{"compound": "a Σ13(320) grain boundary in Cu", "method": "r2SCAN (on a learned potential's structure, mesh ang: 32)", "GB energy [J/m2]": 0.83}